CuInP2S6-type monolayer of CuGaP2Se6 in its polar form, the polar form is taken with its dipole pointing up, in an applied vertical field D/ε0, positive upward, atoms held fixed by LDA (remark: not checked against measurements) -> frozen-ion polarizability normal to the layers per area divided by the vacuum permittivity ε_0 (slope of potential jump vs. field) 5.50 Å